Simulation summary

According to WC, hexagonal sodium antimonide (under an applied pressure of 4 GPa) has a computed band gap of 0.80 eV. Experimentally, Na3Sb (hexagonal, Na3As type, P63/mmc) has a band gap of 1.1 eV (n-type). According to SCAN, SrAlSn (P-6m2) has a computed band gap of 0.00 eV. According to r²SCAN+SOC, ZrAuZn (P63/mmc) has a volume of 17.5 Å³ per atom. At the DFT (PBEsol) level, In3P2As (No. 119) (remark: without LO-TO splitting) shows a highest zone-center phonon frequency of 315 cm⁻¹. At the DFT (PBEsol) level, In3PAsSb (No. 8) (remark: without LO-TO splitting) shows a highest zone-center phonon frequency of 300 cm⁻¹. At the hybrid DFT (HSE06) level, BaNi3 (R-3m) (+1% uniaxial strain along [0001]) shows a volume of 19.2 Å³ per atom. According to hybrid DFT (HSE06), NiSi2 (Pnnm) (on the lattice of PtSi2) has a computed band gap of 0.00 eV. According to DFT (r2SCAN), Ru5Si (P2/m) has a density of states within about 0.4 eV of the Fermi level of 1.001 states/eV per atom. At the HSEsol+SOC level, Pt9CdIn2 (No. 164) shows a volume of 15.6 Å³ per atom. At the hybrid DFT (HSE06) level, ordered Cs0.5Na0.5AgSe (No. 164) shows a formation energy of -0.76 eV per atom. At the r²SCAN+D4 level, LaBiAl2O6 (R3) shows a static dielectric constant of 53.5. At the DFT-LDA level, KGaSe2 (No. 122) shows a mean electron effective mass of 0.25 electron masses. According to MACE-MPA-0 (machine-learned potential), Ti3Mg2 (R-3m) (-2.4% biaxial strain in the (0001) plane, other dimensions held) has an energy relative to the unstrained cell of 10.90 meV/atom and a mean in-plane stress, positive in tension of -4.156 GPa. According to PET-OMat-S+D3(BJ) (machine-learned potential), Ag2CdO4 (No. 88) has a lowest optical phonon at the zone centre (negative if imaginary) of 86.68 cm⁻¹, a mean lattice thermal conductivity at 300 K of 6.252 W/(m K), a lattice thermal conductivity across the c axis at 300 K of 6.761 W/(m K), a lattice thermal conductivity along the c axis at 300 K of 5.234 W/(m K) and a mean lattice thermal conductivity at 300 K with a single isotope of each element of 6.309 W/(m K). At the hybrid DFT (HSE06) level, Rb4Li2BiSb (No. 38) (-3% strain applied along the [001] axis) shows a volume of 40.2 Å³ per atom. At the DFT (PBEsol) level, Zn3SnTe4 (No. 121) (remark: without LO-TO splitting) shows a highest zone-center phonon frequency of 185 cm⁻¹. At the HSE06+D3(BJ) level, SiSe2F5 (No. 12) shows a density of states within about 0.2 eV of the Fermi level of 0.086 states/eV per atom. According to optB86b-vdW, CdSb2 (Pna21) (remark: doubtful: it includes the strain energy of another functional's geometry) has a formation energy of 0.07 eV per atom. At the DFT (r2SCAN) level, RbNa2CuO2 (I4/mmm) shows a density of 3.728 g/cm³, a mean distance to the nearest neighbour of 2.188 Å, a lattice constant a of 4.586 Å, a lattice constant c of 9.617 Å and a mean distance from the Rb site to its 22 nearest neighbours of 3.418 Å. According to DFT (r2SCAN), MgIn2P2 (No. 194) has a computed band gap of 0.00 eV. According to DFT (r2SCAN), Mg3TiRh4 (No. 166) has a formation energy of -0.69 eV per atom. According to r²SCAN+D3(BJ), LaMnSi (P4/nmm) has a lowest optical phonon at the zone centre (negative if imaginary) of 74.51 cm⁻¹. According to r²SCAN+D3(BJ), trigonal selenium (No. 152) (+1.5% (0001) biaxial strain) has a strain normal to the (0001) plane of -0.616 %. At the B3LYP level, ecandrewsite (zinc metatitanate) (ε = +2.25% along [0001], all other strain components zero) shows a computed smallest direct gap of 5.012 eV. Experiment gives unstrained ZnTiO3 (R-3) a band gap of 3.06 eV. At the OFR2 level, SbTe5 (No. 10) (+2% (001) biaxial strain) shows a density of states within about 0.2 eV of the Fermi level of 0.464 states/eV per atom, an energy relative to the unstrained cell of 2.850 meV/atom and a mean in-plane stress, positive in tension of 0.756 GPa. At the r²SCAN-L level, Mg6Ga2N (No. 225) shows a density of states within about 0.2 eV of the Fermi level of 0.433 states/eV per atom. At the DFT (PBEsol) level, NaBaLaBr6 (No. 143) shows a bulk modulus of 31 GPa. According to DFT-LDA, CaAg2Te2 (No. 164) has a bulk modulus of 57 GPa. According to hybrid DFT (HSE06), Ca3PtO4 (No. 139) (remark: doubtful: two programs disagree under PBEsol) has a computed band gap of 3.35 eV. At the DFT (PBEsol) level, CaPdAs (No. 187) shows a formation energy of -0.96 eV per atom. According to hybrid DFT (HSE06), ordered BaGaTa0.5Nb0.5O5 (No. 2) (-1.2% (001) biaxial strain) has a computed band gap of 4.72 eV. According to DFT (r2SCAN), CdCoSnSe4 (I-4) (remark: not the ground state; without LO-TO splitting) has a highest zone-center phonon frequency of 238 cm⁻¹.